ordered In$_{0.5}$Ga$_{1.5}$NAs (space group R3m) was studied in PET-MAD-S 1.6 (machine-learned potential), where its volume equals 17.7 Å³/atom.
CuVO$_3$ (space group Im$\bar{3}$) was studied in PET-MAD-S 1.6 (machine-learned potential), where its volume equals 9.3 Å³/atom.
Ag$_{12}$Al$_5$Ga (space group P$\bar{6}$2m) was studied in r2SCAN, where its volume equals 16.5 Å³/atom.
Within r²SCAN+D3(BJ), Lu$_6$TeO$_{12}$ (space group R$\bar{3}$) is found to have a volume of 12.8 Å³/atom.
Within SG4, ordered HgSn$_{0.5}$Si$_{0.5}$P$_2$ (space group Ama2) is found to have a volume of 22.9 Å³/atom.
Within r2SCAN, Zr4Ta2C5 (space group C2/m) is found to have a volume of 13.5 Å³/atom.
ordered Mg$_{0.5}$Zn$_{0.5}$SiO$_3$ (space group C2/c) was studied in PBEsol, where its volume equals 10.9 Å³/atom.
Within PET-MAD-S 1.6+D3(BJ) (machine-learned potential), ZnInAsSe (space group R3m) is found to have a volume of 25.4 Å³/atom.